Computed values

crystal, symmetry, theory, energy relative to the composition-weighted average of Cs₄KCuO₂Te and Cs₄KCuO₂S in their P4/mmm forms [meV per atom]
Cs8K2Cu2O4TeS, I4/mmm, GAM, -0.263